DFT results

PdZr8P4Se8 (R-3m) was studied in DFT-r2SCAN, where its magnetization M equals 0.0 μB/atom. BiMgK (P4/nmm) was studied in DFT-r2SCAN, where its magnetization M equals 0.0 μB/atom. Within DFT-r2SCAN, Tl$_{2}$Zn$_{2}$PdHf$_{8}$ (I4/mmm) is found to have a magnetization M of 0.0 μB/atom. β-BiCsS$_{2}$ (P2$_{1}$/c) was studied in DFT-r2SCAN, where its magnetization M equals 0.0 μB/atom. Ti$_{4}$SeS (P4mm) was studied in r2SCAN+rVV10, where its magnetization M equals 0.0 μB/atom. CaAuAs (P63/mmc) was studied in DFT-r2SCAN, where its magnetization M equals 0.0 μB/atom. Within MS2, In$_{3}$Ca (Pm-3m) is found to have a magnetization M of 0.0 μB/atom. Within DFT-r2SCAN, WSi (Pnma) is found to have a magnetization M of 0.0 μB/atom. Within DFT-r2SCAN, Ta$_{2}$TiLiN$_{4}$ (P-3m1) is found to have a magnetization M of 0.0 μB/atom. BaZn3Al2 (C2) was studied in DFT-r2SCAN, where its magnetization M equals 0.0 μB/atom. Zn$_{7}$CdRh$_{8}$Sb$_{8}$ (Fm-3m) was studied in r2SCAN+rVV10, where its magnetization M equals 0.0 μB/atom. Within DFT-r2SCAN, TaTi$_{3}$CoO$_{10}$ (C2/m) is found to have a magnetization M of 0.0 μB/atom. Within r2SCAN+rVV10, Ga$_{2}$PtCs (P-3m1) is found to have a magnetization M of 0.0 μB/atom. Be$_{2}$Zn$_{2}$CdS$_{5}$ (C2) was studied in DFT-r2SCAN, where its magnetization M equals 0.0 μB/atom. Al$_{4}$Mg$_{19}$Ba$_{6}$ (F-43m) was studied in BEEF-vdW, where its magnetization M equals 0.0 μB/atom. Within DFT-r2SCAN, K2BiPaO6 (P23) is found to have a magnetization M of 0.0 μB/atom. Co$_{34}$LiBO$_{36}$ (Pm) was studied in r2SCAN+U (remark: the magnetic order is undecided), where its magnetization M equals 0.1 μB/atom. Na$_{2}$Li$_{9}$MgGeV$_{11}$O$_{36}$ (P1) was studied in DFT-r2SCAN, where its magnetization M equals 0.0 μB/atom. Within DFT-r2SCAN, AlIn$_{2}$Mg$_{4}$CuAgLiS$_{10}$ (P2$_{1}$) is found to have a magnetization M of 0.0 μB/atom. Within r2SCAN+rVV10, Cu$_{3}$Bi$_{2}$YO$_{4}$Cl (P4mm) is found to have a magnetization M of 0.0 μB/atom. Mg$_{3}$Ba$_{2}$F$_{10}$ (C2/m) was studied in DFT-r2SCAN, where its magnetization M equals 0.0 μB/atom. Within DFT-HSE06, Mn$_{12}$Ge$_{11}$O$_{36}$C (P1) (remark: the magnetic order is undecided) is found to have a magnetization M of 0.0 μB/atom. Sb$_{2}$Se$_{3}$ (P2$_{1}$/m) was studied in r2SCAN+rVV10, where its magnetization M equals 0.0 μB/atom. Within r2SCANh, MoMgO$_{3}$ (P-1) is found to have a magnetization M of 0.0 μB/atom.